Computed values

α-cristobalite SiO₂(101) with a surface F concentration of 4.9 × 10¹⁴ atoms/cm², etch step (*O)2SiF2 + CH3F(g) → (*O)SiF3 + *OCH3 (CH3F breaking the Si-O back bond; once the site has reacted with 1 HF), 1.63 nm² cell | r2SCAN+rVV10 (remark: charges from the smooth valence density) | total Bader charge of the atoms that came from the gas (at the transition state) -0.11 e | total Bader charge of the atoms that came from the gas (with the products adsorbed) -0.22 e